{"formula": "HfZrSb", "sg": "No. 15", "xc": "optB88-vdW", "D(E) averaged from about 0.4 eV below to about 0.4 eV above EF [states/eV per atom]": 0.687}